Experimentally, Mn4Si7 (P-4c2) has a density of 5.186 g/cm³ (tetragonal Mn4Si7 type). Mn4Si7 (P-4c2) was studied in DFT-r2SCAN, where its density equals 5.39 g/cm³, its energy above competing phases equals 18 meV/atom and its cohesive energy equals 4.39 eV/atom.
Within r2SCAN+rVV10, Hf2 Se3 (Cc, #9) is found to have a volume of 22.2 Å³/atom.
Ca4NCl5 (C2/m) was studied in r2SCAN+rVV10, where its density equals 2.51 g/cm³, its energy above competing phases equals 36 meV/atom and its cohesive energy equals 4.42 eV/atom.
Li3 Rh2 Zn4 (P-3m1, #164) was studied in BEEF-vdW, where its volume equals 14.1 Å³/atom.
Within DFT-r2SCAN, Cs2Ga2Sb2O7 (P-3m1) is found to have a bulk modulus of 45 GPa.
Mg3 Rh1 Sn1(110) surface (Cmcm, #63) was studied in DFT-PBEsol, where its surface energy equals 0.99 J/m2.
Ba2 Ni1 Rh1 (R3m, #160) was studied in linear response in LDA, where its largest Stoner factor equals 0.71.
Ba2 Ca1 O6 W1 (I4/m, #87) was studied in TASK, where its calculated excess of the least direct gap over the band gap in TASK equals 0.02 eV.
Ca1 La1 Ni1 (Cmcm, #63) was studied in DFT-r2SCAN, where its bulk modulus equals 31 GPa.
Ge4Te3S (R3m) was studied in r2SCAN+rVV10, where its energy of formation equals -0.06 eV/atom.
schafarzikite-type ZnSb2O4 was studied in DFT-HSE06, where its calculated least direct gap equals 3.57 eV.
SrGa2As2 (P2/m) (carriers: holes) was studied in DFT-HSE06, where its hole mass in HSE06, in the lightest direction equals 0.18 mₑ, its hole mass in HSE06, in the heaviest direction equals 1.87 mₑ, its assured density-of-states mass of the holes in HSE06 equals 0.52 mₑ, its complexity factor of the holes in HSE06 equals 1.6, its assured complexity factor of the holes in HSE06 equals 1.6 and its least vertical distance from the holes' band to the next, near its edge, in HSE06 equals 0.40 eV.
Interstitial Co in orthorhombic CaZrO3 (Pnma) was studied in r2SCAN, against HSE06's band edges, where its defect's donor level, below the conduction-band bottom equals 1.39 eV, its defect's acceptor level, above the valence-band top equals 4.38 eV and its defect's deepest level, from the nearer band edge equals 2.65 eV.
Sc6GeS4 (C2/m) was studied in DFT-r2SCAN, where its energy of formation equals -1.72 eV/atom.
Al2 Cu1 Th1 (Cmcm, #63) was studied in DFT-r2SCAN, where its density equals 7.29 g/cm³, its energy above competing phases equals -24 meV/atom, its cohesive energy equals 4.74 eV/atom and its states at Fermi level equals 0.46 per eV per atom.
CsBi4Se7 (C2/m) was studied in r2SCAN+rVV10, where its shear modulus equals 14 GPa and its Young's modulus equals 35 GPa.